ThOBr in R-3m / r2SCAN+rVV10 / mean Bader atomic volume of thorium 21.3 Å^3 / mean Bader atomic volume of oxygen 12.3 Å^3 / mean Bader atomic volume of bromine 36.2 Å^3
Ca4RhIn in C2/c / r2SCAN meta-GGA / mean Bader atomic volume of calcium 18.1 Å^3 / mean Bader atomic volume of rhodium 37.7 Å^3 / mean Bader atomic volume of indium 67.8 Å^3
ZnSnBr4 in C2/c / r2SCAN+rVV10 / mean Bader atomic volume of zinc 13.6 Å^3 / mean Bader atomic volume of tin 25.8 Å^3 / mean Bader atomic volume of bromine 37.7 Å^3
LaYF6 in P42/m / r2SCAN meta-GGA / mean Bader atomic volume of lanthanum 18.4 Å^3 / mean Bader atomic volume of yttrium 11.7 Å^3 / mean Bader atomic volume of fluorine 14.4 Å^3
SbCl5 in P63/mmc / r2SCAN+rVV10 / mean Bader atomic volume of antimony 14.3 Å^3 / mean Bader atomic volume of chlorine 33.4 Å^3
Y2Pd2Al3 in C2/m / r2SCAN meta-GGA / mean Bader atomic volume of yttrium 16.3 Å^3 / mean Bader atomic volume of palladium 29.3 Å^3 / mean Bader atomic volume of aluminum 14.9 Å^3
KOsOF4 in C2/m / r2SCAN meta-GGA / mean Bader atomic volume of potassium 18.6 Å^3 / mean Bader atomic volume of osmium 10.5 Å^3 / mean Bader atomic volume of oxygen 12.7 Å^3 / mean Bader atomic volume of fluorine 14.4 Å^3
Fe5Ni3 in Fmmm / r2SCAN meta-GGA / mean Bader atomic volume of iron 11.1 Å^3 / mean Bader atomic volume of nickel 11.9 Å^3
Na3B6O10Br in Pnma / r2SCAN meta-GGA / mean Bader atomic volume of sodium 9.4 Å^3 / mean Bader atomic volume of boron 1.4 Å^3 / mean Bader atomic volume of oxygen 15.4 Å^3 / mean Bader atomic volume of bromine 46.3 Å^3
La3Ni6Sb5 in Pmmn / r2SCAN meta-GGA / mean Bader atomic volume of lanthanum 21.8 Å^3 / mean Bader atomic volume of nickel 15.2 Å^3 / mean Bader atomic volume of antimony 25.5 Å^3
Y3Se4 in C2/m / r2SCAN+rVV10 / mean Bader atomic volume of yttrium 15.7 Å^3 / mean Bader atomic volume of selenium 36.5 Å^3
ScNiRuAl in F-43m / r2SCAN meta-GGA / mean Bader atomic volume of scandium 9.4 Å^3 / mean Bader atomic volume of nickel 16.3 Å^3 / mean Bader atomic volume of ruthenium 23.1 Å^3 / mean Bader atomic volume of aluminum 7.7 Å^3
Rb2PuF6 in P-3m1 / r2SCAN+U / mean Bader atomic volume of rubidium 25.5 Å^3 / mean Bader atomic volume of plutonium 16.3 Å^3 / mean Bader atomic volume of fluorine 16.4 Å^3
LaCl2F in C2/c / r2SCAN meta-GGA / mean Bader atomic volume of lanthanum 19.4 Å^3 / mean Bader atomic volume of chlorine 29.9 Å^3 / mean Bader atomic volume of fluorine 16.1 Å^3
SeOCl2 in P21/c / r2SCAN+rVV10 / mean Bader atomic volume of selenium 15.9 Å^3 / mean Bader atomic volume of chlorine 29.7 Å^3 / mean Bader atomic volume of oxygen 17.4 Å^3
C9H15N3O6S in P-1 / r2SCAN+rVV10 / mean Bader atomic volume of carbon 7.9 Å^3 / mean Bader atomic volume of hydrogen 3.5 Å^3 / mean Bader atomic volume of oxygen 16.8 Å^3 / mean Bader atomic volume of nitrogen 14.1 Å^3 / mean Bader atomic volume of sulfur 24.1 Å^3
Ca2RhZn6 in P-3m1 / r2SCAN meta-GGA / mean Bader atomic volume of calcium 13.6 Å^3 / mean Bader atomic volume of rhodium 24.3 Å^3 / mean Bader atomic volume of zinc 18.2 Å^3
SrPd3Cu2 in P6/mmm / r2SCAN meta-GGA / mean Bader atomic volume of strontium 18.0 Å^3 / mean Bader atomic volume of palladium 19.7 Å^3 / mean Bader atomic volume of copper 13.7 Å^3
K3Bi2(PO4)3 in C2/c / r2SCAN meta-GGA / mean Bader atomic volume of potassium 18.3 Å^3 / mean Bader atomic volume of bismuth 17.7 Å^3 / mean Bader atomic volume of phosphorus 2.9 Å^3 / mean Bader atomic volume of oxygen 15.5 Å^3
Sr3Pt7Zn2 in R-3m / r2SCAN meta-GGA / mean Bader atomic volume of strontium 17.1 Å^3 / mean Bader atomic volume of platinum 21.9 Å^3 / mean Bader atomic volume of zinc 12.1 Å^3
AlCr3VSe8 in R3m / r2SCAN meta-GGA / mean Bader atomic volume of aluminum 6.7 Å^3 / mean Bader atomic volume of chromium 10.6 Å^3 / mean Bader atomic volume of vanadium 10.3 Å^3 / mean Bader atomic volume of selenium 28.9 Å^3
Mn3Ni2Pt3 in Immm / r2SCAN meta-GGA / mean Bader atomic volume of manganese 10.2 Å^3 / mean Bader atomic volume of nickel 11.4 Å^3 / mean Bader atomic volume of platinum 18.6 Å^3
NiPd6Zn5 in Cmmm / r2SCAN meta-GGA / mean Bader atomic volume of nickel 11.4 Å^3 / mean Bader atomic volume of palladium 16.4 Å^3 / mean Bader atomic volume of zinc 11.0 Å^3
Ba3Y2O5Br2 in I4/mmm / r2SCAN meta-GGA / mean Bader atomic volume of barium 25.3 Å^3 / mean Bader atomic volume of yttrium 12.6 Å^3 / mean Bader atomic volume of oxygen 16.3 Å^3 / mean Bader atomic volume of bromine 36.2 Å^3